Computed values

Compound & Case & Method & Remark & Result \\
\hline
vacancy on a Mo site near the interface of amorphous HfO2 on monolayer MoS2 & 3.1 Å into the monolayer MoS2 from interface 2, at a site bonded to 6 S & TASK & one site in one model; the carrier is trapped on other atoms nearby; not converged with the cell's size; a broken-symmetry spin state; the same calculation in HSE06 missed its lab check & +2/+1 transition energy above the valence-band top of single-layer MoS2 0.89 eV \\
S vacancy with added H near the interface of amorphous Al2O3 on monolayer MoS2 & 1.5 Å into the monolayer MoS2 from interface 1 & HSE06+D3(BJ) & one site in one model; this method missed its lab check & 0/-1 transition energy above the valence-band top of single-layer MoS2 1.36 eV \\